{"compound": "V₂PdAu", "space_group": "P4/mmm, tetragonal", "method": "r²SCAN", "E_f [eV/atom]": -0.09}